c-Si, complex formed by the fluorine interstitial and the fluorine interstitial, most stable configuration of each charge state
functional: r²SCAN
remark: the pair may not be bound
V_rel (q = +2, EF = VBM): 25.8 Å3
Ω_rel for q = +2 with EF at the conduction-band minimum: 20.1 Å3
(dE_f/dε_∥)_min over orientations, (001) biaxial strain, tension positive, q = +2, EF = E_VBM: -198 meV/%
upper bound over defect orientations of the formation energy change per unit tensile biaxial strain in the (001) plane, charge +2, Fermi level at VBM: -195 meV/%
strain sensitivity of the defect formation energy under [110] uniaxial tensile stress, signed minimum over orientations (q = +2, Fermi level at VBM): -167 meV/%
max. dE_f/dε over orientations (uniaxial stress ∥ [110], tensile ε > 0, q = +2, EF = E_VBM): -16 meV/%

surface reaction AlH(CH3)2(ads) + CuCl(ads) → AlH(CH3)2Cl(ads) + Cu(ads) on Al-terminated θ-CuAl2(001)
functional: harmonic transition-state theory on optB88-vdW//rev-vdW-DF2
remark: the same calculation in rev-vdW-DF2 missed its lab check on barriers; an adsorbate has partly split; the surface itself rearranges; no saddle, as the path falls straight to the products
log10 of the site-normalized backward rate constant in s⁻¹ at unit coverages, 300 °C: 7.7

substitutional Ag on the Ti site in amorphous TiSi, mean across local environments, one per site
functional: PBEsol on r2SCAN geometries
remark: not checked against measurements; a learned potential made the glass; only 2 sites gave a value; sites were chosen for an easy hop of the host's atom
migration barrier into a neighboring Ti vacancy: 0.31 eV

gaseous ZrCpF, name: (cyclopentadienyl)fluorozirconium
functional: B2GP-PLYP-D3(BJ)//ωB97X-D3(BJ)
remark: the singlet is spin-contaminated, so the true gap is probably about twice this
triplet-to-singlet electronic energy change: 0.15 eV

gas-phase dissociative electron attachment e⁻ + TaCl2(NMe2) → TaCl(NMe2) + Cl⁻
functional: r2SCAN-D4//ωB97X-D3(BJ)
remark: not checked against measurements; a ground state's spin is unsure
minimum energy thermochemically required for the reaction at 0 K: 1.35 eV

wurtzite GaN, Ga vacancy, defects of charge -3 at 1×10²⁰ cm⁻³, no scattering by free electrons or holes, mean over crystal directions
functional: r2SCAN + T-matrix and Boltzmann transport
remark: this method missed its lab check on dopants that give free carriers; the defect's scattering is probably a little low; a lower structure may have been missed; this charge state may not be the stable one
phonon thermal conductivity degradation (T = 300 K): 63 %
increase in thermal resistivity at room temperature: 7.1 m K/kW

HF-induced splitting of Si(NH2)3-NHSi(CH3)3 (SiCN model cluster) at its Si–N bond under aqueous conditions, associative pathway, 3 additional explicit waters, etchant concentration 1 mol/L
functional: r2SCAN-D4/SMD//B3LYP-D4
remark: this method missed its lab check
G(TS4) − G(separated reactants) for Si-N cleavage at 25 °C: -18.4 kJ/mol
relative Gibbs energy of the post-reaction complex (25 °C, separated reactants as zero): -83.1 kJ/mol

the reaction MoCp2Cl2* + O* → MoCpCl2* + cyclo[CH(O)CHCHCHCH]* on Mo(110)
functional: r2SCAN+rVV10//rev-vdW-DF2
remark: this method puts whole depositions too far uphill
surface reaction energy ΔE, each adsorbate in its own cell: -1.43 eV

unsupported 6-cation-layer (001) slab cleaved from ferroelectric o-HfO2 (Pca21), in-plane lattice biaxially strained by -1.5%, c is the polar axis, negative face decorated with H⁺ and positive face with OH⁻, each at 1 per 25 Å²
functional: one-shot HSE06 on r2SCAN+rVV10 orbitals and geometries
remark: not checked against measurements; sensitive to the arrangement of H; the k-mesh can miss a band edge
surface ionization energy at the positive end of the polarization: 7.11 eV
ionisation energy I of the surface with negative bound charge: 7.45 eV
P+ surface electron affinity: 2.18 eV
Eea (negatively polarised face): 2.52 eV
calculated Eg (counting any surface states): 4.93 eV

α-quartz SiO2(0001) with 9.7 geminal silanols per nm², after adsorbing 5.6 HF per nm², reaction HF(g) → HF(surface, split or whole), 1.44 nm² cell
functional: RPBE//r2SCAN+rVV10
remark: not checked against measurements
average reaction energy from zero to this coverage: -0.45 eV
average reaction energy from 4.2 per nm² to this coverage: -0.15 eV

gaseous AlCl2(OPh), name: dichloro(phenoxo)aluminium
functional: binary-encounter-Bethe (BEB) theory on Hartree-Fock orbitals with an ωB97M-V threshold
remark: not checked against measurements
10 eV total electron ionisation (EI) cross-section: 0.353 Å²
12 eV total electron ionisation (EI) cross-section: 1.06 Å²
15 eV total electron ionisation (EI) cross-section: 2.86 Å²
20 eV total electron ionisation (EI) cross-section: 7.43 Å²
30 eV total electron ionisation (EI) cross-section: 14.2 Å²
50 eV total electron ionisation (EI) cross-section: 20.1 Å²

gaseous YH2⁻, singlet, anion of: yttrium dihydride
functional: ωB97X-D3(BJ)
zero-point energy: 0.180 eV

rutile SnO2 (P42/mnm), Zr on Sn's site
functional: r2SCAN with HSE06 band edges
only thermodynamically stable charge state: 0.00 e

Si3N4(0001) (β phase, NH2: 6.0 nm⁻², NH: 6.0 nm⁻²), C atom (in C2H6In; bonded to 3 H and In; one of 2 alike) of the adsorbed product of the step N-H* + InMe3 → N-InMe2* + CH4, surface coverage 0.67 nm⁻²
functional: r2SCAN+rVV10
remark: the product may have lower forms
interatomic distance between bonded C and H atoms: 1.09 Å
interatomic distance between bonded C and In atoms: 2.21 Å
perpendicular height above the outermost heavy atom of the adsorbate-free substrate: 2.2 Å

electron-attachment-induced cleavage of vapor-phase NbFCl4 into neutral NbCl4 and the atomic fluorine anion
functional: B2GP-PLYP-D3(BJ)//ωB97X-D3(BJ)
remark: not checked against measurements
minimum energy thermochemically required for the reaction at 0 K: 1.22 eV

a-InGaZnO4 (low density, 4.75 g/cc), In atom (bonded to 4 O; to 5 O without the defect; 2.45 Å from the defect) at an O vacancy (charge 0; the missing O was bonded to 2 In and 1 Ga; nearest metals Ga at 1.6 Å, In at 1.8 Å, In at 2.4 Å, Ga at 3.4 Å and In at 3.6 Å)
functional: LAK on r2SCAN geometries
remark: such values missed their lab check, which had only other elements; a learned potential made the glass
¹¹⁵In nuclear quadrupole coupling constant (C_Q): -202 MHz